Calculated properties

C₁₂La₂₁Mn₈Si₇ (No. 225) / DFT-r2SCAN / nearest neighbours (Mn–C): 1.90 Å / nearest neighbours (La–C): 2.62 Å / nearest neighbours (La–Si): 3.24 Å
AgOPrSe (No. 129) / DFT-r2SCAN / nearest neighbours (Pr–O): 2.37 Å / nearest neighbours (Ag–Se): 2.78 Å
CaRaSi (No. 129) / DFT-r2SCAN / nearest neighbours (Ca–Si): 3.08 Å / nearest neighbours (Ra–Si): 3.46 Å
BeLi₆O₄ (No. 186) / DFT-r2SCAN / nearest neighbours (Be–O): 1.63 Å / nearest neighbours (Li–O): 1.93 Å
B₂Fe₈YZr (No. 191) / DFT-r2SCAN / nearest neighbours (Fe–B): 2.08 Å / nearest neighbours (Fe–Fe): 2.48 Å / nearest neighbours (Y–Fe): 2.89 Å / nearest neighbours (Zr–B): 2.89 Å
Mo₂RuV₃ (No. 65) / DFT-r2SCAN / nearest neighbours (V–Ru): 2.61 Å / nearest neighbours (V–Mo): 2.62 Å
Zr2Ge (Pnma) / DFT-r2SCAN / nearest neighbours (Zr–Ge): 2.75 Å
CaBeSbH (P3m1) / DFT-r2SCAN / nearest neighbours (Be–H): 1.45 Å / nearest neighbours (Ca–H): 2.40 Å / nearest neighbours (Be–Sb): 2.47 Å
MgNiCu4Zn2 (P4/mmm) / DFT-r2SCAN / nearest neighbours (Cu–Zn): 2.51 Å / nearest neighbours (Ni–Cu): 2.51 Å / nearest neighbours (Mg–Cu): 2.64 Å
Ag₄ScY (No. 65) / DFT-r2SCAN / nearest neighbours (Ag–Ag): 2.92 Å / nearest neighbours (Sc–Ag): 2.97 Å / nearest neighbours (Y–Ag): 2.98 Å
AuNbPd (No. 107) / DFT-r2SCAN / nearest neighbours (Nb–Pd): 2.79 Å / nearest neighbours (Au–Au): 2.85 Å
ordered CuSiAs₀.₅P₁.₅ (No. 5) / DFT-r2SCAN / nearest neighbours (Cu–P): 2.25 Å / nearest neighbours (Si–P): 2.26 Å / nearest neighbours (Cu–As): 2.37 Å